CdMgPbSnTe$_4$ in P2/m, no. 10 by r2SCAN → mean distance from Pb to its 6 nearest neighbours 3.217 Å, mean distance from Mg to its 6 nearest neighbours 3.039 Å
C$_2$Cr$_2$NNb in Amm2, no. 38, on the lattice of NbW2C2N by PBEsol → density of states within about 0.2 eV of the Fermi level 0.344 states/eV per atom
GdTeSe2O in P4/nmm, +1.2% shear strain between [100] and [001] by PBEsol → density of states within about 0.2 eV of the Fermi level 0.141 states/eV per atom, spin polarisation near the Fermi level 0.43 %, largest spin moment on one atom 6.854 μB, energy relative to the unstrained cell 0.167 meV/atom, shear stress 0.214 GPa
Zr6Cr3Ir2Au in Cmmm by PBEsol → density of states within about 0.4 eV of the Fermi level 0.815 states/eV per atom, spin polarisation near the Fermi level -25.88 %, shear modulus (Hill average) 57.57 GPa, Young's modulus (Hill average) 154.8 GPa, largest spin moment on one atom 0.856 μB, Poisson's ratio (Hill average) 0.344
Zr4GeSi in I422 by r2SCAN → volume 19.7 Å³ per atom
NiRu$_5$ in P-6m2, no. 187, +3.6% uniaxial strain along [1-100] by r2SCAN+rVV10 → density of states within about 0.2 eV of the Fermi level 0.913 states/eV per atom, energy relative to the unstrained cell 22.65 meV/atom, uniaxial stress, positive in tension 15.22 GPa
GaO$_8$V$_2$Y in I-4, no. 82 by PBEsol → hole mass (harmonic mean over directions) 1.740 m_e
Ruddlesden-Popper Ba$_2$O$_4$Zr in I4/mmm, no. 139, at 12 GPa by HSE06 → computed smallest direct gap 4.835 eV
Al$_4$As$_2$NP in P3m1, no. 156 by SCAN+rVV10 → energy of formation -0.60 eV per atom
GePt$_2$Si in Fm-3m, no. 225 by r2SCAN → density of states within about 0.2 eV of the Fermi level 0.348 states/eV per atom, mean Fermi velocity 9.593 10⁵ m/s
AlMnSn in I4mm, no. 107 by HISS → elastic constant C13 109.5 GPa, elastic constant C33 214.2 GPa, elastic constant C44 136.0 GPa, Poisson's ratio (Hill average) 0.220, longitudinal speed of sound in a polycrystal 6.141 km/s, transverse speed of sound in a polycrystal 3.681 km/s
CdHg$_2$STe$_3$Zn in Amm2, no. 38, -1.6% biaxial strain in the (001) plane by PET-OMat-S (machine-learned potential) → volume 31.8 Å³ per atom